Calculated properties

Within DFT (r2SCAN), HfGeSi₂O₈ (No. 35) is found to have an average volume per atom of 9 Å3/atom.